DFT results

trigonal rubidium palladium carbide Rb₂PdC₂ (P-3m1), (11-20) surface plane, 10.7 Å film
functional: r2SCAN meta-GGA
valence band maximum below the vacuum level: 2.26 eV

δ-tungsten mononitride (P-6m2)
functional: WC
electronic DOS in a window of about ±0.4 eV centered on the Fermi energy: 0.508 states/eV per atom

orthorhombic In₂GaAlAs₃P (Pmm2)
functional: PBE+D3
alloy formation enthalpy from the Pmm2 parent compounds In₂GaAlAs₄ and In₂GaAlP₄: 9.316 meV per atom

Rh (metallic rhodium), (111) surface plane, 8.7 Å film
functional: SCAN
remark: doubtful: it includes the strain energy of another functional's geometry
E_surf: 2.21 J/m²